Simulation summary

HSE06-D3(BJ)//r2SCAN+rVV10 predicts that the reaction ZrH* + 3 F* → Zr vacancy + ZrHF3(g) at a top Zr atom (originally bonded to 6 F) on β-ZrF4(-111) (1.80 nm² cell) (remark: not checked against measurements) has an energy cost of releasing the etch product from the surface into the gas phase of 2.36 eV.
ωB97M-V//r2SCAN+rVV10 predicts that the reaction Al(CH3COO)* + 2 F* → Al vacancy + AlF2(CH3COO)(g) at a top Al atom (originally bonded to 6 F) on 6-fold site of α-AlF3(01-12) (1.92 nm^2 surface supercell) (remark: not checked against measurements) has an energy cost of releasing the etch product from the surface into the gas phase of 6.33 eV.
r2SCAN+rVV10 predicts that the reaction Sn(tfac)2* + 2 F* → Sn vacancy + SnF2(tfac)2(g) (tfac = trifluoroacetylacetonate) at a top Sn atom (originally bonded to 6 F) on SnF4(001) surface (1.65 nm^2 surface supercell) (remark: not checked against measurements) has an energy cost of releasing the etch product from the surface into the gas phase of 3.81 eV.
r2SCAN+rVV10 predicts that the reaction Zr(HCOO)2* + 2 F* → Zr vacancy + ZrF2(HCOO)2(g) at a top Zr atom (originally bonded to 6 F; already out on the surface, 6.4 Å from its lattice site) on fluorinated (-111) facet of m-ZrO2 carrying 18.0 F per square nanometre (restructured surface, 1.33 nm² supercell) (remark: not checked against measurements; includes a rearrangement of the surface; the surface has many rebuilt forms, and lower ones may exist; the surface is metastable, as it has a lower form) has an energy cost of releasing the etch product from the surface into the gas phase of 3.72 eV.
ωB97M-V//r2SCAN+rVV10 predicts that the reaction La(C2H5)3* → La vacancy + La(C2H5)3(g) at a top La atom (originally bonded to 8 Cl) on LaCl3(10-10) surface (1.96 nm^2 surface supercell) (remark: not checked against measurements) has an energy cost of releasing the etch product from the surface into the gas phase of 4.42 eV.
HSE06-D3(BJ)//r2SCAN+rVV10 gives the reaction Ga(SCH3)2* + F* → Ga vacancy + GaF(SCH3)2(g) at a top Ga atom (originally bonded to 5 F) on GaF3(01-12) at its fivefold site (2.01 nm² cell) (remark: not checked against measurements; a state may be metastable) an energy cost of releasing the etch product from the surface into the gas phase of 4.20 eV.